Computed values

Formula, Space group, Theory, N(E) within ~0.2 eV of EF [states/eV per atom]
NiAg3, P63/mmc, SCAN, 0.489